First-principles data

formula & symmetry & system & method & remark & result \\
\hline
tetragonal Ba$_{5}$Po$_{3}$F$_{4}$ & P4/mmm, tetragonal & - & r2SCAN with spin-orbit coupling & - & bandgap computed using r2SCAN with SOC 1.14 eV \\
rhombohedral CdPoO$_{3}$ & R3c, rhombohedral & - & GGA-PBEsol & - & mass per unit volume 8.38 g/cm3 \\
BaFe2O4 & C2 & - & GGA-PBE & - & magnetic moment per atom 0.0 μ_B/atom \\
AgMnO2 & C2/m & - & r2SCAN+U & - & largest atomic magnetic moment 3.00 μB; saturation magnetization 0.78 T; abs((N_↑ − N_↓)/(N_↑ + N_↓)) at E$_{F}$ 92 %; magnetic energy difference ΔE = E$_{other}$ − E$_{FM}$ (lowest-energy other order) 11 meV per magnetic atom \\
monoclinic CsEr$_{2}$Cl$_{7}$ & C2, monoclinic & - & HSE & 4f levels left out & theoretical E$_{g}$ 5.9 eV \\
cubic Cs$_{2}$CaMgF$_{6}$ & Fm$\bar{3}$m, cubic & - & HSE & - & theoretical E$_{g}$ 9.6 eV \\
monoclinic AuSbTe & C2/c, monoclinic & - & r2SCAN+rVV10 & - & theoretical E$_{g}$ 0.2 eV \\
orthorhombic EuAgBi & Pnma, orthorhombic & - & r²SCAN & - & theoretical E$_{g}$ 0.0 eV \\
orthorhombic LiN & Pmmm, orthorhombic & - & r²SCAN & - & enthalpy of formation -0.4 eV/atom \\
AgTcO4 & I41/amd & - & HSE & - & theoretical direct band gap 3.33 eV \\
cubic U$_{4}$Co$_{7}$Si$_{6}$ & Im$\bar{3}$m, cubic & no spin & r²SCAN & - & mass per unit volume 10.34 g/cm3; atomization energy per atom 5.12 eV/atom; density of states at the Fermi level 1.581 per eV per atom \\
triclinic CaAuF$_{7}$ & P$\bar{1}$, triclinic & - & GGA-PBE & - & mass per unit volume 4.74 g/cm3; energy relative to the most stable decomposition products -6 meV per atom; atomization energy per atom 3.36 eV/atom \\
tetragonal CuZn$_{2}$AlSe$_{4}$ & P$\bar{4}$2c, tetragonal & - & r2SCAN+rVV10 & - & atomic volume 22 Å3/atom \\
tetragonal CuAlSi$_{2}$N$_{4}$ & I$\bar{4}$, tetragonal & - & HSEsol & - & theoretical direct band gap 4.14 eV; mass per unit volume 4.36 g/cm3; energy relative to the most stable decomposition products 51 meV per atom \\
triclinic LiH$_{5}$TeO$_{6}$ & P1, triclinic & - & r2SCAN+rVV10 & - & enthalpy of formation -1.2 eV/atom \\
monoclinic Tb$_{2}$MgS$_{4}$ & C2/m, monoclinic & - & HSE & 4f levels left out & theoretical E$_{g}$ 2.9 eV \\